TiMoSeS [P3m1]
functional: PET-OMAD-S (machine-learned potential)
bulk elastic modulus: 161 GPa

ordered Hf0.5Zr0.5Si0.5Ge0.5O4 [I-4, tetragonal], m/n superlattice, m = 1, n = 1
functional: SevenNet-l3i5 (machine-learned potential)
bulk elastic modulus: 220 GPa

BaAgBi intermetallic [P63/mmc, hexagonal]
functional: PET-MAD-S 1.6 (machine-learned potential)
bulk elastic modulus: 37 GPa

GeSi2 [I41/amd]
functional: rSCAN
bulk elastic modulus: 89 GPa

Co2NiPtGe2Si2 [P4mm, tetragonal], m/n superlattice, m = 2, n = 2
functional: PET-OMat-S (machine-learned potential)
bulk elastic modulus: 168 GPa

LiTi2O3 (lithium titanium oxide) [P-3m1, trigonal]
functional: SevenNet-l3i5 (machine-learned potential)
bulk elastic modulus: 134 GPa

WS2 (tungsten disulfide) [P63/mmc, hexagonal]
functional: LDA
bulk elastic modulus: 64 GPa
experiment: bulk modulus 61 GPa

ordered InP0.5As0.5 [P-4m2, tetragonal]
functional: r²SCAN
bulk elastic modulus: 63 GPa

ordered Mo0.5W0.5GeSi [Amm2, orthorhombic], m/n superlattice, m = 1, n = 1
functional: MACE-MPA-0 (machine-learned potential)
bulk elastic modulus: 202 GPa

CoNiCu2 intermetallic [P2/m, monoclinic], m/n superlattice, m = 1, n = 1
functional: MACE-MPA-0 (machine-learned potential)
bulk elastic modulus: 164 GPa

Ag3Au3InSn intermetallic [P-6m2, hexagonal], m/n superlattice, m = 1, n = 1
functional: PET-OMAD-S (machine-learned potential)
bulk elastic modulus: 106 GPa

MnFe6Co [Amm2]
functional: SevenNet-l3i5 (machine-learned potential)
bulk elastic modulus: 218 GPa

ordered NaAgTe0.5Se0.5 [P4mm, tetragonal], m/n superlattice, m = 1, n = 1
functional: SevenNet-0 (machine-learned potential)
bulk elastic modulus: 29 GPa

NbMo3 intermetallic [P4/mmm, tetragonal]
functional: optB88-vdW
bulk elastic modulus: 237 GPa

ordered YNbN2Se0.5S0.5 [P-6m2, hexagonal], m/n superlattice, m = 1, n = 1
functional: PET-MAD-S 1.6 (machine-learned potential)
bulk elastic modulus: 154 GPa

PdCoSi2 (palladium cobalt silicide) [Pmc21, orthorhombic]
functional: PET-OMat-S (machine-learned potential)
bulk elastic modulus: 166 GPa